DFT results

According to HSE06 hybrid DFT, hexagonal WC (P-6m2) (+1.5% biaxial strain in the (11-20) plane) has a near-Fermi-level density of states (DOS, window half-width ≈ 0.2 eV) of 0.083 states/eV per atom, an elastic strain energy of 13.87 meV/atom and a mean in-plane stress σ<sub>∥</sub> (positive = tensile) of 14.27 GPa.